Simulation summary

1. Ga_Ti substitutional defect in amorphous Ti₄₂Si₈N₅₀, avg. over sites: PBEsol on r2SCAN geometries (remark: not checked against measurements; a learned potential made the glass; sites were chosen for an easy hop of the host's atom) migration barrier into a neighboring Ti vacancy 0.57 eV
2. GaAs (F4̄3m, No. 216), O_i at the core of the undissociated screw dislocation, Burgers vector 1/2⟨110⟩, line along ⟨110⟩, core structure: glide set, reconstructed with a double period, one defect per 16.0 Å of line: HSE06 on r2SCAN geometries (remark: the same calculation in r2SCAN missed its lab check in Si) dislocation binding energy for a Fermi level 0.17 eV above the valence band maximum, positive if attractive 2.21 eV, dislocation binding energy for a Fermi level 1.16 eV above the valence band maximum, positive if attractive 2.21 eV
3. [Ge(C₆H₅O₃)(OH)₃(H₂O)] dissolved in water, distorted octahedral, singlet, ligand bound by 1 carbonyl O and 1 phenolic O; ligand, in any protonation state: maltolate: ωB97M-V/SMD//B3LYP-D4 with no outer waters Wiberg bond order from germanium to the ligand's phenolic O 0.54, Wiberg bond order from Ge to the ligand's carbonyl O 0.42, Ge–OH Wiberg bond index 0.68, Ge–O(water) Wiberg bond order 0.17
4. SiO2 on Si0.75Ge0.25(001) strained to Si, Si atom (bonded to 3 Si at 2.34 to 2.36 Å and 1 Ge at 2.37 Å; 4.9 Å from the defect's centre; 7.6 Å into the Si0.75Ge0.25 from the interface) at interstitial H (charge +1; 6.8 Å into the Si0.75Ge0.25 from the interface) in a stack: HSE06 ΔSCF (remark: atoms' shifts narrowly missed their lab check; one small model of the interface; the alloy is an ordered stand-in; the frozen core made Si's shifts 12% too large in test molecules) Si 2p binding energy shift with respect to the same atom without the defect 0.26 eV
5. polar o-Hf₀.₅Zr₀.₅O₂ with 12.5% of the cations replaced by Sc and 3.12% of the O sites left vacant as compensation, ε = -2% (biaxial), (001) film, Hf₁₄Zr₁₄Sc₄O₆₂ SQS supercell, uniform P reversal along the tetragonal-mediated path: GGA-PBEsol (remark: not checked against measurements; the polar phase is strongly distorted) ferroelectric switching energy barrier 21.3 meV per formula unit, relative energy of the reversed state (initial state = 0, dopants not redistributed) 10.5 meV per formula unit, ferroelectric polarization P_s along c, half of the total reversal 2P_s 44.4 μC/cm²
6. low-density amorphous InGaZnO₄ (5.24 g/cm³), Zn atom (neighbours O at 1.88 and 1.95 Å; H at 1.75 Å; nearest metal Ga at 2.83 Å; 1.74 Å from the defect) at an O vacancy holding one H (charge 0; as H on metal; the missing O was bonded to 2 In, 1 Ga and 1 Zn; nearest metals Zn at 1.7 Å, Ga at 1.9 Å, In at 2.3 Å, In at 2.6 Å and In at 3.9 Å): HSE06 on r2SCAN geometries (remark: a learned potential made the glass; this form is never the stable one in HSE06) local s spin magnetization inside the PAW sphere 0.026 electrons, l = 1 projected spin population in the atom's PAW augmentation sphere 0.041 electrons, d-orbital spin population in the atom's PAW sphere 0.010 electrons
7. hydroxylated (111) surface of bixbyite-type In₂O₃, bearing 3.4 bridging OH groups per square nanometre, reaction O-InMe2* + O → O-InOMe* + Me (ligand's substitution by a radical; following O-H* + InMe3 → O-InMe2* + CH4; the grafted In is bonded to one O and one OH of the surface), surface cell area 1.78 nm²: r2SCAN+rVV10 d_In-O (new bond, final state) 2.02 Å
8. a-In-Ga-O (cation ratio In:Ga = 3:1), O atom (bonded to 3 In; 3.92 Å from the defect) at interstitial H (charge -1; as H on metal; nearest metals In at 1.8 Å, In at 1.9 Å, In at 2.9 Å, In at 3.2 Å and In at 3.3 Å): r²SCAN (remark: such values missed their lab check; a learned potential made the glass; usually not the lowest form at this charge) ¹⁷O quadrupolar coupling constant C_Q 4.85 MHz, asymmetry parameter η of the electric field gradient tensor 0.49